DFT results

crystal, case, method, calculated widest DOS gap near the Fermi level EF [eV], calculated gap between the highest occupied and lowest unoccupied levels [eV]
Nb2Mo3S7Se3, "neutral Nb-on-Se antisite (site 2 of 3) in a sheet, 30-atom cell", HSE06, 0.592, 0.000